Calculations on ferroelectric t-PbTiO3(001) (space group P4mm) between O-terminated IrO2(110) electrodes in short circuit (11 cation planes thick, ending in PbO, rutile IrO2 strained to fit the film, single domain) with r²SCAN+rVV10 (remark: not checked against measurements) yield a principal strain ε_min of the electrode constrained to the film lattice (negative if compressive) of -3.5 % and a max. principal electrode strain for lattice matching to the film (tensile > 0) of -3.5 %.

Calculations on a Zn atom (bonded to 6 O at 2.00 to 2.36 Å) in a-InZnO (In:Zn = 1:2) (defect-free, quenched sample 3) with HSE06 on r²SCAN geometries (remark: such values missed their lab check; a learned potential made the glass; the sign means little, as η is near 1) yield a ⁶⁷Zn C_Q of 10.3 MHz.

With HSE06 ΔSCF, we obtain for a Si atom (bonded to 4 N at 1.66 to 1.84 Å; 2.9 Å from the defect's centre; 4.5 Å into the amorphous Si3N4 from the other interface) at a Si dangling bond (backed by three N) with Sb in place of the Si (charge 0; 6.6 Å into the amorphous Si3N4 from the interface) in a stack of Si3N4 with an overlayer of SiO2 (remark: atoms' shifts narrowly missed their lab check; one small model of the interface; the frozen core made Si's shifts 12% too large in test molecules) a Si 2p chemical shift relative to the same atom in the absence of the defect of -0.22 eV.

Calculations on Sc on La's site in hexagonal La2O3 in P-3m1 (charge 0, atom: O with 1 Sc at 2.02 Å and 3 La at 2.38 Å, 2.0 Å from the defect) with r²SCAN ΔSCF (remark: such values missed their lab check) yield an O 1s binding energy shift with respect to the corresponding site in the pristine bulk of 0.43 eV, an O 1s core-level binding energy shift relative to the average over O sites in the perfect crystal of 0.56 eV, an initial-state contribution to the O 1s core-level shift relative to the same site in the perfect crystal of 0.32 eV and a final-state contribution to the O 1s core-level shift relative to the same site in the perfect crystal of 0.11 eV.